DFT results

Rh0.508Cu0.492 (Fm-3m), configurationally random alloy by r²SCAN -> atomic volume 12.8 Å³ per atom
tetragonal AlMg2CuSe4 (I-42m), interstitial H atom, at the chemical potential limit most favorable to the defect by r2SCAN with HSE06 band edges -> energy of formation for net charge +1 with the electron chemical potential at the VBM 0.53 eV, energy of formation for net charge -1 with the electron chemical potential at the VBM 3.30 eV
tetragonal AlZn2CuS4 (I-42m), interstitial H atom by HSE06 -> trap level Et − Ev (-/+) 1.70 eV, trap depth Ec − Et (-/+) 1.38 eV
orthorhombic P2O5 (010) (Fdd2), top layer O, then P, from the bulk band edges by HSE06 -> E_vac − E_VBM 12.76 eV
tetragonal AlZnPt2 (001) (P4/mmm), top layer a half layer of Zn, then Pt by r²SCAN -> specific surface energy 1.43 J m⁻²
tetragonal CdCu2O4 (I41/a), neutral O vacancy, O-rich by r²SCAN -> formation energy before geometry optimization 2.52 eV
monoclinic CdMgTe2 (10-1) (Pm), top layer a half layer of Cd, then Te, from the bulk band edges by r2SCAN+rVV10 -> E_vac − E_VBM 5.25 eV
antiperovskite AlLa3N (110), top layer a half layer of La, then LaAlN by r2SCAN+rVV10 -> electron work function 2.29 eV
tetragonal Fe2BaP2 (103) (I4/mmm), top layer Fe, then P by r²SCAN -> outward displacement of the outermost Fe atoms relative to the slab centre -0.27 Å
cubic Sc2O3 (Ia-3), F on O's site next to Si on Sc's site by HSE06 -> spin magnetic moment in the +2 charge state 0 μB, spin magnetic moment in the 0 charge state 0 μB, spin magnetic moment in the -2 charge state 0 μB
rhombohedral SnPbTe2 (10-11) (R-3m), top layer a half layer of Sn, then Te by r2SCAN+rVV10 -> azimuthally averaged tensile surface stress 0.1 N/m
wurtzite GaN (P63mc), C on Ga's site next to C on Ga's site by r²SCAN -> Eb (C_Ga⁺ + C_Ga²⁺ ⇌ (C_Ga–C_Ga)³⁺, energy cost of separating the pair) 0.94 eV, Eb (C_Ga⁺ + C_Ga⁺ ⇌ (C_Ga–C_Ga)²⁺, energy cost of separating the pair) 0.93 eV